Formula; Space group; Theory; Remark; Result
Hg2BeSeTe2; I-4m2, tetragonal; rSCAN; doubtful: the gap is so narrow that the bands may be inverted; directional harmonic mean hole mass ⟨1/mh*⟩⁻¹ 0.089 m0
NbV3O8; C222, orthorhombic; PBEsol; -; net magnetization 0.33 μ_B/atom